First-principles data

compound, symmetry, system, theory, remark, result
AlCo2V, #225, "(110) facet, 6.0 Å thick film", WC, -, WF 4.55 eV
ordered W0.5Mo0.5N, #156, "(11-20) facet, 7.3 Å thick film", DFT-PBE, -, density of states N(E) averaged over approximately EF ± 0.2 eV 0.474 states/eV per atom
δ-titanium nitride, -, -, optB88-vdW, -, density of states N(E) averaged over approximately EF ± 0.4 eV 0.425 states/eV per atom
Cs3HF2, Immm, -, DFT (LDA), -, E_f -2.17 eV/atom
ordered HfSSe0.5Te0.5, #156, "neutral native tellurium interstitial (Te_i), calculated in a cell of 24 atoms", rVV10, -, density of states N(E) averaged over approximately EF ± 0.4 eV 0.191 states/eV per atom
Fe, -, "(111) film, about 8 Å thick, with Co for the outermost Fe", DFT-PBE, -, calculated electronic band gap 0.00 eV
open-framework silicon (Si24), #63, "neutral monovacancy (V_Si) (site 2 of 3), calculated in a cell of 36 atoms", DFT-PBE, doubtful, total spin magnetic moment of the cell 0.333 μ_B; maximum atom-resolved spin moment 0.132 μ_B
FeVBr6, #146, -, rev-vdW-DF2, not the ground state, mean atomic volume 26.4 A^3/atom